Simulation summary

Task: estimate the DD-r2SCAN result for the F_i-Zn_Ga associate in GaN (gallium nitride) (lowest-energy configuration for each charge state) (remark: not checked against measurements).
Answer: minimum principal component of the elastic dipole tensor for q = 0 (positive = expansive) 10.1 eV, intermediate principal elastic dipole component, charge 0 (sign convention: positive = expansive) 12.3 eV and largest principal value of the elastic dipole tensor in charge state 0 (positive for lattice expansion) 22.3 eV

Task: estimate the HSE06 hybrid DFT result for F on Te's site next to a vacancy of Cd in zinc-blende CdTe (space group F-43m) (in its lowest form at each charge) (remark: not checked against measurements).
Answer: minimum eigenvalue of the elastic dipole tensor P(q = -1), electron chemical potential at the VBM (positive for a defect that expands the host) -9.6 eV, intermediate principal value of the elastic dipole tensor (positive = expansive) for charge state -1, Fermi level at the VBM -5.4 eV and elastic dipole tensor, max. principal value (q = -1, EF at VBM, > 0 for expansion) -5.0 eV

Q: What does HSE06 hybrid DFT give for the N_O-B_Si associate in zircon-type HfSiO4 (lowest-energy configuration for each charge state) (remark: the supercell may bias an open shell's anisotropy; not checked against measurements)?
A: The minimum eigenvalue of the elastic dipole tensor P(q = -1), electron chemical potential at the VBM (positive for a defect that expands the host) is -9.3 eV, the intermediate principal value of the elastic dipole tensor (positive = expansive) for charge state -1, Fermi level at the VBM is -7.1 eV and the elastic dipole tensor, max. principal value (q = -1, EF at VBM, > 0 for expansion) is -2.6 eV.

Task: estimate the DD-r2SCAN result for the V_Zr-Ta_Hf associate in ordered Hf0.5Zr0.5O2 (space group Pc) (alloy with ordered site occupancies, energetically preferred defect structure taken separately for each charge) (remark: the supercell may bias an open shell's anisotropy; not checked against measurements).
Answer: minimum eigenvalue of the elastic dipole tensor P(q = -4), electron chemical potential at the VBM (positive for a defect that expands the host) 1.7 eV, intermediate principal value of the elastic dipole tensor (positive = expansive) for charge state -4, Fermi level at the VBM 17.3 eV and elastic dipole tensor, max. principal value (q = -4, EF at VBM, > 0 for expansion) 19.6 eV

Task: estimate the HSE06 hybrid DFT result for S on Zn's site in zinc-blende ZnS (space group F-43m) (in its lowest form at each charge) (remark: not checked against measurements).
Answer: minimum eigenvalue of the elastic dipole tensor P(q = +1), electron chemical potential at the VBM (positive for a defect that expands the host) 2.3 eV, intermediate principal value of the elastic dipole tensor (positive = expansive) for charge state +1, Fermi level at the VBM 9.7 eV and elastic dipole tensor, max. principal value (q = +1, EF at VBM, > 0 for expansion) 10.9 eV

Task: estimate the DD-r2SCAN result for the V_O-In_Zn associate in ZnO (zinc oxide) (lowest-energy configuration for each charge state) (remark: the pair may not be bound; not checked against measurements).
Answer: minimum eigenvalue of the elastic dipole tensor P(q = +3), electron chemical potential at the VBM (positive for a defect that expands the host) 19.5 eV, intermediate principal value of the elastic dipole tensor (positive = expansive) for charge state +3, Fermi level at the VBM 27.7 eV and elastic dipole tensor, max. principal value (q = +3, EF at VBM, > 0 for expansion) 27.7 eV

Q: What does HSE06 hybrid DFT give for In on Si's site next to interstitial Fe in diamond cubic Si (space group Fd-3m) (in its lowest form at each charge)?
A: The minimum principal component of the elastic dipole tensor for q = 0 (positive = expansive) is 8.6 eV, the intermediate principal elastic dipole component, charge 0 (sign convention: positive = expansive) is 10.6 eV and the largest principal value of the elastic dipole tensor in charge state 0 (positive for lattice expansion) is 11.1 eV.

Task: estimate the r2SCAN meta-GGA result for the V_O-Ti_Zr associate in baddeleyite (ZrO2) (lowest-energy configuration for each charge state) (remark: the supercell may bias an open shell's anisotropy; not checked against measurements).
Answer: minimum principal component of the elastic dipole tensor for q = 0 (positive = expansive) -8.3 eV, intermediate principal elastic dipole component, charge 0 (sign convention: positive = expansive) -4.7 eV and largest principal value of the elastic dipole tensor in charge state 0 (positive for lattice expansion) -2.7 eV

Q: What does DD-r2SCAN give for Mg on C's site next to a vacancy of C in C (space group Fd-3m) (in its lowest form at each charge) (remark: the spin is unsure)?
A: The minimum principal component of the elastic dipole tensor for q = 0 (positive = expansive) is 11.5 eV, the intermediate principal elastic dipole component, charge 0 (sign convention: positive = expansive) is 21.1 eV and the largest principal value of the elastic dipole tensor in charge state 0 (positive for lattice expansion) is 21.1 eV.

Q: What does DFT (PBEsol) give for the Ti_i defect in α-quartz GeO2 (in the lowest-energy configuration along its migration path) (remark: a rival form or path lies close; not checked against measurements)?
A: The minimum eigenvalue of the elastic dipole tensor P(q = +4), electron chemical potential at the VBM (positive for a defect that expands the host) is -7.9 eV, the intermediate principal value of the elastic dipole tensor (positive = expansive) for charge state +4, Fermi level at the VBM is -4.3 eV and the elastic dipole tensor, max. principal value (q = +4, EF at VBM, > 0 for expansion) is 1.5 eV.

Task: estimate the DD-r2SCAN result for the H_i-Al_Si associate in low quartz (SiO2) (lowest-energy configuration for each charge state) (remark: not checked against measurements).
Answer: minimum principal component of the elastic dipole tensor for q = 0 (positive = expansive) 0.9 eV, intermediate principal elastic dipole component, charge 0 (sign convention: positive = expansive) 2.1 eV and largest principal value of the elastic dipole tensor in charge state 0 (positive for lattice expansion) 4.3 eV

Task: estimate the HSE06 hybrid DFT result for the Ti_Al-Ge_Al associate in AlN (aluminum nitride) (lowest-energy configuration for each charge state) (remark: the pair may not be bound; not checked against measurements).
Answer: minimum eigenvalue of the elastic dipole tensor P(q = +2), electron chemical potential at the VBM (positive for a defect that expands the host) -1.3 eV, intermediate principal value of the elastic dipole tensor (positive = expansive) for charge state +2, Fermi level at the VBM -0.3 eV and elastic dipole tensor, max. principal value (q = +2, EF at VBM, > 0 for expansion) 14.5 eV